Computed values

Within ωB97M-V/C-PCM//B3LYP-D4, the cleavage by aqueous HF2⁻ of the P–O bond in the PSG cluster model PO(OH)2-OPO(OH)2 (3 added explicit waters, c(etchant) = 1 mol/L, along the associative path) (remark: this method missed its lab check) is found to have a Gibbs free energy of the reactant complex relative to the separated reactants at 25 °C of -42.9 kJ mol⁻¹, a G_rel of the P–F bond-forming, H-transfer transition state TS1 (25 °C, zero at separated reactants) of 37.4 kJ mol⁻¹, a free energy of intermediate 1 (adduct) at 25 °C with respect to the separated reactants of 24.0 kJ mol⁻¹, a relative free energy at 25 °C of the adduct formed as the second intermediate, with the sum of the isolated reactants set to zero of -12.5 kJ mol⁻¹, a Gibbs free energy of the third transition state (P–O cleavage with 3 H transfers) relative to the separated reactants at 25 °C of 11.0 kJ mol⁻¹ and a G(product complex) − G(separated reactants) at 25 °C of -76.2 kJ mol⁻¹.
Within PBE0-D3(BJ)/SMD//B3LYP-D4, the breaking of the Ge-O bond of GeH3-OH with HF as the aqueous etchant (3 added explicit waters, c(etchant) = 1 mol/L, along the associative path) (remark: this method missed its lab check) is found to have a Gibbs free energy of the reactant complex relative to the separated reactants at 25 °C of 13.2 kJ mol⁻¹, a free energy of intermediate 1 (adduct) at 25 °C with respect to the separated reactants of 62.2 kJ mol⁻¹, a relative free energy at 25 °C of the adduct formed as the second intermediate, with the sum of the isolated reactants set to zero of 12.0 kJ mol⁻¹ and a G(product complex) − G(separated reactants) at 25 °C of 13.0 kJ mol⁻¹.
the aqueous cleavage of the Si-O bond of SiF2-O in the ring SiF2O(SiH2O)4 (a cluster model of SiO2) by water (3 additional explicit water molecules, pure water, associative mechanism) was studied in ωB97M-V/SMD//B3LYP-D4 (remark: this method missed its lab check), where its Gibbs free energy of the reactant complex relative to the separated reactants at 25 °C equals 19.2 kJ mol⁻¹, its Gibbs free energy of the first transition state (Si-O bond formation) relative to the separated reactants at 25 °C equals 36.9 kJ mol⁻¹, its free energy of intermediate 1 (adduct) at 25 °C with respect to the separated reactants equals 18.7 kJ mol⁻¹, its relative free energy at 25 °C of the adduct formed as the second intermediate, with the sum of the isolated reactants set to zero equals 32.9 kJ mol⁻¹, its free energy of adduct intermediate IM3 with respect to the isolated reactants at 25 °C equals 41.0 kJ mol⁻¹ and its G(product complex) − G(separated reactants) at 25 °C equals 26.1 kJ mol⁻¹.
the H3PO4-facilitated rupture of the Si–N linkage Si(NH2)2-NH by H2O in a cyclic Si(NH2)2NH(SiH2NH)2 cluster model of silicon nitride under aqueous conditions (3 added explicit waters, c(etchant) = 1 mol/L, along the associative path) was studied in ωB97M-V/SMD//B3LYP-D4 (remark: this method missed its lab check), where its Gibbs free energy of the reactant complex relative to the separated reactants at 25 °C equals -16.7 kJ mol⁻¹, its Gibbs free energy of the first transition state (Si-O bond formation) relative to the separated reactants at 25 °C equals 25.9 kJ mol⁻¹, its free energy of intermediate 1 (adduct) at 25 °C with respect to the separated reactants equals 12.9 kJ mol⁻¹, its relative free energy at 25 °C of the adduct formed as the second intermediate, with the sum of the isolated reactants set to zero equals -36.3 kJ mol⁻¹, its G_rel of the 3rd TS (H transfer, T = 25 °C, zero at separated reactants) equals -11.8 kJ mol⁻¹ and its free energy of adduct intermediate IM3 with respect to the isolated reactants at 25 °C equals -24.7 kJ mol⁻¹.
the hydrolytic cleavage of Si(OSiH3)2(CH3)-OSiH3 (model cluster for low-k SiOCH) at its Si–O bond with the aid of H3PO4 in aqueous medium (3 added explicit waters, c(etchant) = 1 mol/L, along the associative path) was studied in ωB97M-V/SMD//B3LYP-D4 (remark: this method missed its lab check), where its Gibbs free energy of the reactant complex relative to the separated reactants at 25 °C equals 28.3 kJ mol⁻¹, its ΔG of the adduct intermediate with respect to the separate reactants at 25 °C equals 105.6 kJ mol⁻¹, its ΔG_TS2 (Si-O breaking + 2 H transfers, T = 25 °C, relative to the free reactants) equals 105.6 kJ mol⁻¹ and its G(product complex) − G(separated reactants) at 25 °C equals 36.1 kJ mol⁻¹.
Within PBE0-D3(BJ)/SMD//B3LYP-D4, the aqueous oxidation of the Si-P bond of SiH2(OH)-PH2 (a cluster model of phosphorus-doped silicon) by H2O2 (explicit solvation by 3 extra waters, 1 molar etchant, oxidation in more than one elementary step) (remark: this method missed its lab check) is found to have a Gibbs free energy of the reactant complex relative to the separated reactants at 25 °C of 18.4 kJ mol⁻¹, a free energy of intermediate 1 (adduct) at 25 °C with respect to the separated reactants of 71.4 kJ mol⁻¹, a Gibbs free energy of the second transition state (H transfer) relative to the separated reactants at 25 °C of 82.6 kJ mol⁻¹, a relative free energy at 25 °C of the adduct formed as the second intermediate, with the sum of the isolated reactants set to zero of 45.7 kJ mol⁻¹, a Gibbs energy of the third transition state relative to the separated reactants (P-O forms, Si-P breaks, O-O breaks and 2 H transfers, 25 °C) of 87.7 kJ/mol and a G(product complex) − G(separated reactants) at 25 °C of -387.3 kJ mol⁻¹.
Within LC-ωPBE-D3(BJ)/SMD//B3LYP-D4, Si–O bond cleavage in Si(OSiH3)(OH)2-OSiH3 (a cluster model of SiO2) by aqueous NH2OH attacking through its O atom (3 added explicit waters, c(etchant) = 1 mol/L, along the associative path) (remark: this method missed its lab check) is found to have a Gibbs free energy of the reactant complex relative to the separated reactants at 25 °C of 21.7 kJ mol⁻¹, a Gibbs free energy of the first transition state (Si-O bond formation) relative to the separated reactants at 25 °C of 46.2 kJ mol⁻¹, a ΔG of the adduct intermediate with respect to the separate reactants at 25 °C of 38.3 kJ mol⁻¹, a Gibbs free energy change ΔG on going from the separated reactants to the second TS (Si–O scission) at 25 °C of 90.4 kJ mol⁻¹ and a G(product complex) − G(separated reactants) at 25 °C of 44.1 kJ mol⁻¹.
Within DLPNO-CCSD(T)/CBS//B3LYP-D4 plus ωB97M-V/SMD solvation, OH⁻ attack on a Si(OH)3-NHBH2 cluster representing SiBN with Si–N bond rupture in aqueous medium (3 added explicit waters, c(etchant) = 1 mol/L, along the associative path) (remark: this method missed its lab check) is found to have a Gibbs free energy of the reactant complex relative to the separated reactants at 25 °C of -13.7 kJ mol⁻¹, a Gibbs free energy of the first transition state (Si-O bond formation) relative to the separated reactants at 25 °C of 45.6 kJ mol⁻¹, a ΔG of the adduct intermediate with respect to the separate reactants at 25 °C of 11.9 kJ mol⁻¹, a Gibbs free energy of TS2 (Si–N bond cleavage with H transfer) relative to the separated reactants at 25 °C of 55.0 kJ mol⁻¹ and a G(product complex) − G(separated reactants) at 25 °C of -56.4 kJ mol⁻¹.
the aqueous cleavage of the Si-O bond of Si(C2H5)(OH)2-OSiH3 (a cluster model of a low-k film or a silane's monolayer) by water (helped by H3PO4) (3 further explicit waters, etchant at 1 mol/L, associative path) was studied in r²SCAN-D4/SMD//B3LYP-D4 (remark: this method missed its lab check), where its Gibbs free energy of the reactant complex relative to the separated reactants at 25 °C equals 13.4 kJ mol⁻¹, its Gibbs free energy of the first transition state (Si-O bond formation) relative to the separated reactants at 25 °C equals 75.3 kJ mol⁻¹, its ΔG of the adduct intermediate with respect to the separate reactants at 25 °C equals 69.9 kJ mol⁻¹, its ΔG_TS2 (Si-O breaking + 2 H transfers, T = 25 °C, relative to the free reactants) equals 87.2 kJ mol⁻¹ and its G(product complex) − G(separated reactants) at 25 °C equals 32.8 kJ mol⁻¹.
Ge–H bond rupture by H2O attack on the Ge model cluster GeH(GeH3)2–H in liquid water (direct pathway with no adduct intermediate, in pure water, 4 extra water molecules treated explicitly) was studied in LC-ωPBE-D3(BJ)/SMD//B3LYP-D4 (remark: this method missed its lab check), where its Gibbs free energy of the reactant complex relative to the separated reactants at 25 °C equals 20.2 kJ mol⁻¹, its free energy change at 25 °C from the separate reactants to the transition state for Ge-O bond making, Ge-H bond breaking and 5 H transfers equals 189.7 kJ mol⁻¹ and its G(product complex) − G(separated reactants) at 25 °C equals 25.8 kJ mol⁻¹.
the wet-etch step in which aqueous F⁻ breaks the Si-Cl bond of Si(SiH3)3-Cl (a model cluster for silicon previously etched with a halogen) (4 added explicit waters, c(etchant) = 1 mol/L, along the associative path) was studied in PBE0-D3(BJ)/SMD//B3LYP-D4 (remark: this method missed its lab check), where its Gibbs free energy of the reactant complex relative to the separated reactants at 25 °C equals 31.0 kJ mol⁻¹, its ΔG of the adduct intermediate with respect to the separate reactants at 25 °C equals -16.4 kJ mol⁻¹ and its G(product complex) − G(separated reactants) at 25 °C equals -25.8 kJ mol⁻¹.
HF-mediated Ge–Si bond hydrolysis in Ge(SiH3)(OH)2–SiH3 (SiGe cluster model) in water (extra explicit H2O: 3, etchant: 1 mol/L, pathway: direct, no adduct) was studied in ωB97M-V/C-PCM//B3LYP-D4 (remark: this method missed its lab check), where its Gibbs free energy of the reactant complex relative to the separated reactants at 25 °C equals 17.9 kJ mol⁻¹, its Gibbs free energy of the transition state (Ge–O formation, Ge–Si cleavage and H transfer) relative to the separated reactants at 25 °C equals 165.9 kJ mol⁻¹ and its G(product complex) − G(separated reactants) at 25 °C equals -6.6 kJ mol⁻¹.